B on Si's site in 4H-SiC (P63mc) (4H polytype, charge 0, spin 1/2, on the hexagonal site of Si, about Cs symmetry, nucleus: Si with 4 C at 1.86 to 1.89 Å, 1.86 Å from the atom with the most spin, mean of 2 alike) was studied in PBEsol on HSE06 geometries (remark: the isotropic part lacks core polarization), where its isotropic ²⁹Si hyperfine coupling a equals 17.7 MHz and its axial ²⁹Si hyperfine coupling b (A∥ = a + 2b) equals 0.22 MHz. Within r2SCAN on HSE06 geometries, Nb$_{\mathrm{i}}$ in diamond cubic Si (charge 0, spin 1/2, about C3v symmetry, nucleus: Si with 4 Si at 2.35 to 2.36 Å, 6.09 Å from the atom with the most spin, mean of 6 alike) (remark: sensitive to the k-mesh; the isotropic part lacks core polarization) is found to have an isotropic ²⁹Si hyperfine coupling a of -7.26 MHz and an axial ²⁹Si hyperfine coupling b (A∥ = a + 2b) of -0.57 MHz. Within r2SCAN on HSE06 geometries, B on Si's site next to C on N's site in beta-Si3N4 (P63/m) (charge +1, spin 1/2, on the N site with 3 Si at a mean 1.73 Å, about C1 symmetry, nucleus: Si with 4 N at 1.71 to 1.91 Å, 2.81 Å from the atom with the most spin) (remark: the isotropic part lacks core polarization) is found to have an isotropic ²⁹Si hyperfine coupling a of -59.8 MHz and an axial ²⁹Si hyperfine coupling b (A∥ = a + 2b) of -3.85 MHz.